DFT results

MACE-MPA-0 (machine-learned potential) predicts that MnTiF6 in Fm-3m has a longitudinal speed of sound in a polycrystal of 6.709 km/s, a transverse speed of sound in a polycrystal of 3.099 km/s and an elastic Debye temperature of 409.6 K.
r²SCAN predicts that PbZn5S4Se2 in P3m1 has a volume of 22.5 Å³/atom.
HISS+SOC gives RuIrNi$_{4}$Si$_{6}$ in Pmm2, #25 a density of states within about 0.4 eV of the Fermi level of 0.165 states/eV per atom.
HSE06 predicts that CaH$_{2}$ (calcium hydride) in P4/nmm, #129 has a bulk modulus of 45 GPa.